Computed values

Within r2SCAN, Ba₃SnN [#123] is found to have a calculated density of 5.32 g/cm³, a decomposition energy ΔE_d (compound minus competing phases) of 63 meV/atom, a cohesive energy of 3.52 eV atom⁻¹ and an electronic DOS g(E_F) of 0.61 per eV per atom.
MgTi3N4 [Cmmm] was studied in r2SCAN, where its cell volume per atom equals 9.5 Å³/atom.
InCr₄Se₈ [#216] was studied in HSE06, where its theoretical E_g equals 0.00 eV.
Interstitial O in VMoC [P3m1] was studied in PBEsol, where its binding energy E_b of one inserted O atom equals 1.62 eV, its volume occupied by a single inserted O atom equals 9.0 Å3 and its net cell magnetic moment change ΔM for one added O atom equals 0.00 μ_B.
a (103)-oriented La₂Pd₄GaGe₃ surface [#99] was studied in r2SCAN (remark: on the second side of (103), S next to La, H to La and Pd), where its dissociation barrier of adsorbed H₂S (r2SCAN) equals 0.11 eV and its E_TS(H₂S dissociation, r²SCAN) equals -0.515 eV.
Ca₅Rh₁₄B₁₀ [#69] was studied in r2SCAN, where its cell volume per atom equals 13.2 Å³/atom.
Sc3CuSi2 [Pnma] was studied in r2SCAN, where its calculated density equals 3.83 g/cm³, its decomposition energy ΔE_d (compound minus competing phases) equals 30 meV/atom, its cohesive energy equals 4.92 eV atom⁻¹ and its electronic DOS g(E_F) equals 0.58 per eV per atom.
a (101̄2)-oriented NaGeSb surface [#186] was studied in r2SCAN (remark: may be polar), where its surface formation energy equals 0.56 J m⁻².